DFT results

| Crystal | Symmetry | System | Functional | Result | measured |
|---|---|---|---|---|---|
| LaAuO2 | R-3m | - | DFT-r2SCAN | mass per unit volume 7.88 g/cm³; atomization energy per atom 5.61 eV atom⁻¹ | - |
| CsPt$_{4}$ | P6$_{3}$/mmc | - | DFT-r2SCAN | mass per unit volume 9.88 g/cm³; energy relative to competing phases 141 meV atom⁻¹; atomization energy per atom 4.72 eV atom⁻¹; DOS(E$_{F}$) 0.94 per eV per atom | - |
| Pb$_{2}$CdZnBr$_{8}$ | I$\bar{4}$ | - | r2SCAN+rVV10 | mass per unit volume 5.63 g/cm³; energy relative to competing phases 35 meV atom⁻¹; atomization energy per atom 2.76 eV atom⁻¹ | - |
| HfN | P63/mmc | - | r2SCAN+rVV10 | mass per unit volume 13.85 g/cm³; atomization energy per atom 7.75 eV atom⁻¹; DOS(E$_{F}$) 0.103 per eV per atom | HfN (Fm-3m): density = 14 g/cm³ (theoretical density), cohesive energy = 371 kcal/mol |
| Ni3Ta7O20 | Cmmm | - | DFT-r2SCAN | mass per unit volume 8.61 g/cm³; energy relative to competing phases 31 meV atom⁻¹; atomization energy per atom 6.93 eV atom⁻¹; DOS(E$_{F}$) 0.15 per eV per atom | - |
| CsLa$_{3}$Ni$_{8}$Ge$_{6}$As$_{2}$ | P4/mmm | - | DFT-r2SCAN | mass per unit volume 7.05 g/cm³; energy relative to competing phases 68 meV atom⁻¹; atomization energy per atom 4.57 eV atom⁻¹; DOS(E$_{F}$) 0.67 per eV per atom | - |
| TaNbAl$_{2}$ | I4/mmm | - | DFT-r2SCAN | mass per unit volume 8.19 g/cm³; energy relative to competing phases 75 meV atom⁻¹; atomization energy per atom 5.70 eV atom⁻¹; DOS(E$_{F}$) 0.39 per eV per atom | - |
| HfSnO$_{3}$ | R$\bar{3}$ | - | DFT-r2SCAN | mass per unit volume 6.37 g/cm³; energy relative to competing phases 116 meV atom⁻¹; atomization energy per atom 6.36 eV atom⁻¹ | - |
| CuBS2 | I-42d | - | DFT-r2SCAN | mass per unit volume 4.09 g/cm³; energy relative to competing phases -16 meV atom⁻¹; atomization energy per atom 4.44 eV atom⁻¹ | - |
| BaZn$_{2}$O$_{3}$ | Cmc2$_{1}$ | - | r2SCAN+rVV10 | mass per unit volume 5.95 g/cm³; energy relative to competing phases 11 meV atom⁻¹; atomization energy per atom 4.45 eV atom⁻¹ | - |
| Ti$_{6}$Ga$_{2}$Ge$_{4}$C$_{3}$ | C2/c | - | DFT-r2SCAN | mass per unit volume 5.73 g/cm³; energy relative to competing phases 56 meV atom⁻¹; atomization energy per atom 5.47 eV atom⁻¹; DOS(E$_{F}$) 0.42 per eV per atom | - |
| Mg$_{2}$Ti$_{4}$N$_{3}$ | R$\bar{3}$m | - | DFT-r2SCAN | mass per unit volume 4.03 g/cm³; energy relative to competing phases 45 meV atom⁻¹; atomization energy per atom 5.39 eV atom⁻¹; DOS(E$_{F}$) 0.53 per eV per atom | - |
| Al$_{5}$GeP$_{4}$ | R3m | - | DFT-PBEsol | mass per unit volume 2.62 g/cm³; energy relative to competing phases 61 meV atom⁻¹; DOS(E$_{F}$) 0.13 per eV per atom | - |
| Os2Ir3Pd2 | R-3m | no spin | DFT-r2SCAN | mass per unit volume 19.35 g/cm³; atomization energy per atom 6.44 eV atom⁻¹; DOS(E$_{F}$) 1.079 per eV per atom | - |
| Li2Ca2SbAs | Pmc21 | - | r2SCAN+rVV10 | mass per unit volume 3.60 g/cm³; energy relative to competing phases 18 meV atom⁻¹; atomization energy per atom 3.41 eV atom⁻¹ | - |
| CoGa$_{4}$ | R$\bar{3}$m | - | DFT-r2SCAN | mass per unit volume 6.78 g/cm³; energy relative to competing phases 82 meV atom⁻¹; atomization energy per atom 3.28 eV atom⁻¹; DOS(E$_{F}$) 0.34 per eV per atom | - |
| Y$_{3}$ThPa$_{3}$Ge$_{2}$Si$_{11}$ | Pm | - | DFT-r2SCAN | mass per unit volume 6.94 g/cm³; atomization energy per atom 5.42 eV atom⁻¹; DOS(E$_{F}$) 0.618 per eV per atom | - |
| Mn$_{3}$Fe$_{2}$Ge$_{2}$Si | Cmcm | - | DFT-r2SCAN | mass per unit volume 7.10 g/cm³; energy relative to competing phases 19 meV atom⁻¹; atomization energy per atom 4.14 eV atom⁻¹; DOS(E$_{F}$) 0.48 per eV per atom | - |
| HoNiSi$_{2}$ | Immm | - | DFT-r2SCAN | mass per unit volume 7.28 g/cm³; energy relative to competing phases 81 meV atom⁻¹; DOS(E$_{F}$) 0.34 per eV per atom | - |
| Sn$_{6}$As$_{4}$OS | P1 | - | DFT-r2SCAN | mass per unit volume 6.14 g/cm³; atomization energy per atom 3.30 eV atom⁻¹; DOS(E$_{F}$) 0.342 per eV per atom | - |
| Li$_{6}$Bi$_{7}$Te$_{14}$ | P$\bar{3}$m1 | - | r2SCAN+rVV10 | mass per unit volume 6.80 g/cm³; energy relative to competing phases 22 meV atom⁻¹; atomization energy per atom 2.86 eV atom⁻¹; DOS(E$_{F}$) 0.27 per eV per atom | - |
| CoScTe | F$\bar{4}$3m | - | DFT-r2SCAN | mass per unit volume 7.05 g/cm³; energy relative to competing phases 148 meV atom⁻¹; atomization energy per atom 4.45 eV atom⁻¹ | - |
| Cs2SiF6 | Fm-3m | - | DFT-r2SCAN | mass per unit volume 3.86 g/cm³; energy relative to competing phases -87 meV atom⁻¹; atomization energy per atom 4.69 eV atom⁻¹ | - |
| ScInAl$_{2}$O$_{6}$ | P2$_{1}$/m | - | DFT-r2SCAN | mass per unit volume 5.39 g/cm³; energy relative to competing phases 35 meV atom⁻¹; atomization energy per atom 6.11 eV atom⁻¹ | - |